double perovskite Ba2NiMoO6 (space group Fm-3m)
functional: r2SCAN+U
1D u_rms(Ba) at 298 K: 0.074 Å
1D u_rms(Ni) at 298 K: 0.067 Å
1D u_rms(Mo) at 298 K: 0.055 Å
1D u_rms(O) at 298 K: 0.080 Å

MnGa4 (space group Im-3m)
functional: r2SCAN meta-GGA
rate of change of the top mode's frequency with pressure: 6.6 cm-1/GPa
Grueneisen coefficient of the highest-lying vibrational mode: 1.71
lowest mode Grüneisen parameter γi, excluding modes below 50 cm-1: -0.8
elastic bulk modulus: 89 GPa